DFT results

Q: What does SOGGA give for LiZn₂GaS₄ in I-42m?
A: The direction-averaged hole mass mh (harmonic mean) is 0.517 m_e.